| Formula | Symmetry | Method | Mass density [g/cc] | Average nearest-neighbour interatomic distance [angstrom] | Unit-cell edge length a [angstrom] | Lattice parameter c [angstrom] | Average Ti-site bond length (6 nearest neighbors) [angstrom] |
|---|---|---|---|---|---|---|---|
| TiTaC2 | P4/mmm | GGA-PBEsol | 10.01 | 2.186 | 3.097 | 4.372 | 2.189 |